DFT results

* tetragonal LaVO4 in I41/amd, H substituting for O, 12.5% H: PBEsol+DMFT largest persistent d-electron local moment in the paramagnet 1.000 μB, maximum equal-time d-shell moment 1.630 μB
* Ni3Sn in P63/mmc, (0001) surface, 8.4 Å film: r2SCAN work function 4.8 eV
* Ag2CdGeS4 in Pna21, Zn substituting for Cd, 1 in 4: SOGGA (remark: doubtful: it includes the strain energy of another functional's geometry) substitutional energy -0.3 eV
* zircon-type ScVO4 (110), t_film = 9.6 Å: r2SCAN+D3(BJ)-ATM (remark: doubtful: it includes the strain energy of another functional's geometry) surface energy 1.0 J/m²
* K2Cd2F2BrCl3 in Pm: r2SCAN V/N 27 Å³ per atom
* Ti3Ru in Cmcm, (010) surface, 13.3 Å film: r2SCAN+rVV10+SOC D(E) averaged from about 0.2 eV below to about 0.2 eV above EF 0.932 states/eV per atom
* Rb2LiVS4 in Fddd, orthorhombic, Sn_{V}, sublattice concentration 1/4: r2SCAN substitutional energy 3.4 eV
* Si2C in I-4m2, neutral Si vacancy (next to 2 C), 54-atom cell, Si-rich: r2SCAN (remark: doubtful) E_f -0.1 eV
* NbAu2 in P6/mmm, Fe substituting for Au, 1 in 18: HISS D(E) averaged from about 0.4 eV below to about 0.4 eV above EF 0.288 states/eV per atom, spin polarization near the Fermi level -20.92 %, largest local spin magnetic moment μ_spin 3.471 μB
* W2V2S5Se3 in P3m1, neutral F interstitial, 36-atom cell: optB88-vdW D(E) averaged from about 0.4 eV below to about 0.4 eV above EF 0.302 states/eV per atom, spin polarization near the Fermi level -16.00 %, total magnetic moment per cell 3.075 μB, largest local spin magnetic moment μ_spin 0.887 μB
* Cs2NaLiTe2 in P-4m2, I substituting for Te, 1 in 8: LDA calculated widest gap in the density of states around EF 1.837 eV, calculated E_LUMO − E_HOMO 0.000 eV
* Mg5Ag6Cd in C2/m, monoclinic: r2SCAN (remark: doubtful: the k-mesh, or the interpolation on it, may be too coarse) lattice parameter a 8.137 angstrom, b-axis lattice constant 14.03 angstrom, unit cell dimension c 4.666 angstrom
* FeCo5 (10-10) in P-62m, hexagonal, t_film = 11.1 Å: HSE06 calculated band gap 0.0 eV
* cuprite (Cu2O), Sb_{Cu}, sublattice concentration 1/16: LDA largest local spin magnetic moment μ_spin 0.001 μB
* MnCo4Te6 in R-3: HSE06 (remark: not the ground state) D(E) averaged from about 0.4 eV below to about 0.4 eV above EF 0.327 states/eV per atom, spin polarization near the Fermi level 43.97 %, largest local spin magnetic moment μ_spin 4.209 μB
* Ti3TaRu4 in P4/mmm, (110) surface, 8.7 Å film: PET-MAD-S 1.6 (machine-learned potential) surface energy 2.6 J/m²
* MnNi2Zn in P4/mmm, tetragonal, Mo_{Mn}, sublattice concentration 1/8: AM05 D(E) averaged from about 0.4 eV below to about 0.4 eV above EF 0.620 states/eV per atom, spin polarization near the Fermi level -13.95 %, total magnetic moment per cell 33.02 μB, largest local spin magnetic moment μ_spin 3.473 μB
* Ba2CuSi3 in Fmmm, orthorhombic: r2SCAN formation energy per atom -0.5 eV per atom
* PdAl2 in Pnma, Cd substituting for Al (10-fold site), 1 in 16: rev-vdW-DF2 (remark: doubtful: it includes the strain energy of another functional's geometry) substitutional energy 0.5 eV
* chalcopyrite CuInTe2, Tl_{In}, sublattice concentration 1/10: PET-OMat-S (machine-learned potential) substitutional energy 0.6 eV
* AgAlO2 in P6_3/mmc, hexagonal, Mo_{Ag}, sublattice concentration 1/8: r2SCAN calculated widest gap in the density of states around EF 0.205 eV, calculated E_LUMO − E_HOMO 0.205 eV [observed: undoped AgAlO2 (β, cristobalite type): band gap = 2.95 eV]
* MnPt7 in I4/mmm, tetragonal, neutral V_{Pt} (site 1 of 3), 32-atom supercell: HSE06 (remark: doubtful) total magnetic moment per cell 5.714 μB
* Sc4RuAg3 in P4/mmm, tetragonal: HSE06 (remark: doubtful: it includes the strain energy of another functional's geometry) formation energy per atom -0.4 eV per atom
* Sr2SeH2 in C2/m, monoclinic: r2SCAN electron band mass 0.45 m0
* Fr2NaRhF6 in Fm-3m, cubic: HISS calculated widest gap in the density of states around EF 5.621 eV, calculated E_LUMO − E_HOMO 5.621 eV
* Ti4TaRu5 (110) in P4/mmm, tetragonal, t_film = 6.5 Å: PBEsol work function 4.7 eV
* SrLaNiO4 in I4mm, tetragonal: PBEsol net spin moment 0.0 Bohr magnetons per atom
* Cs2PdCl4 in P4/mmm, tetragonal, Rb_{Cs}, Rb doping level: 25%: HSE06 calculated widest gap in the density of states around EF 3.401 eV, calculated E_LUMO − E_HOMO 3.401 eV
* Sr6ZnIn in C2/m, K substituting for Sr (12-fold site), 1 in 24: PBEsol lattice parameter a 8.046 angstrom, b-axis lattice constant 8.054 angstrom, unit cell dimension c 10.93 angstrom, doped-site bond distance d_avg, averaged over the 12 nearest neighbours 4.218 angstrom, lattice volume change on a per-atom basis 0.526 %
* K2MnH6 in Fm-3m, cubic, Re_{Mn}, sublattice concentration 1/4: LAK total magnetic moment per cell 10 μB, largest local spin magnetic moment μ_spin 3.194 μB
* Ti2TaMn (110) in P4/mmm, tetragonal, t_film = 4.2 Å: rev-vdW-DF2 (remark: doubtful: it includes the strain energy of another functional's geometry) surface energy 2.3 J/m²
* CdSnGe2O6 (001) in C2/c, monoclinic, t_film = 7.9 Å: SG4 electron affinity (EA) 3.7 eV